Simulation summary

The ligand transfer F* + SiHCl(CH3)2 → Cl* + SiHF(CH3)2, which hands Cl to a top Ca atom (originally bonded to 7 F) on CaF2(111) surface (1.52 nm² surface cell) was studied in r2SCAN+rVV10, where its interatomic Cl-Ca distance in the activated complex (bond made by the reaction) equals 2.86 Å, its interatomic Si-F distance in the activated complex (bond made by the reaction) equals 1.84 Å, its interatomic Si-Cl distance in the activated complex (bond cleaved by the reaction) equals 2.29 Å, its interatomic F-Ca distance in the activated complex (bond cleaved by the reaction) equals 2.75 Å and its lower bound on the magnitude of the transition-state imaginary frequency equals 66 cm-1.